Calculated properties

When fcc Cu symmetric tilt Σ5 (310)/[001] GB with Ni solute (one segregated atom for every 0.81 nm² of boundary) is calculated with r2SCAN (remark: not checked against measurements), the FS segregation energy with the solute in its most stable site on either fracture surface, substitutional site in bulk Cu as zero (negative = bound) is -0.01 eV. We ran r2SCAN on Pd at the Cu(111)/TiN(111) coincidence interface with N-terminated TiN (1 solute per 0.66 nm², 4:3 surface unit cell match, twist angle 30°, TiN strain -2.4% and -2.4%) (remark: not checked against measurements; an idealized interface, with no sites tried inside the TiN) and found that its ΔE<sub>seg</sub> (free surface) for a solute moving from a bulk Cu substitutional site onto the TiN fracture surface, negative if bound is 1.38 eV.